Computed values

compound & symmetry & system & method & remark & net spin on all the O atoms [electrons] & net spin on all the Sb atoms [electrons] & net spin on all the Y atoms [electrons] \\
\hline
cubic Y2O3 & Ia-3, #206 & Sb replacing Y, S = 1/2 center of charge +1 and roughly C3 symmetry, on the Y site coordinated by 6 O at 2.28 Å on average & PBEsol on HSE06 geometries & this charge is never the stable one & 0.67 & 0.25 & 0.09 \\